formula, symmetry, system, theory, remark, result
Ag2GeTe4Zn, "I-42m, tetragonal", -, HSE03, -, DOS within ~0.4 eV of EF 0.075 states/eV per atom
Mg3N4W, "Pmn21, orthorhombic", "tungsten-site vanadium, 1 of 4 replaced", LAK, doubtful: it includes the strain energy of another functional's geometry, energy of substitution 1.7 eV
Pt2RuSc3(110), "P4/mmm, tetragonal", d_slab = 9.3 Å, optPBE-vdW, doubtful, DOS within ~0.2 eV of EF 0.516 states/eV per atom
Au3CaZn3, "P63/m, hexagonal", -, LDA, -, calculated bandgap energy 0.0 eV